r2SCAN+SOC gives YCu4Zn2 (I4/mmm, #139) a calculated bandgap energy of 0.00 eV.
DFT-PBEsol gives TaVCu6Zn4 (I4/mmm, #139) a frequency of the lowest Γ-point optical mode (negative values denote imaginary frequencies) of 86.23 cm^-1.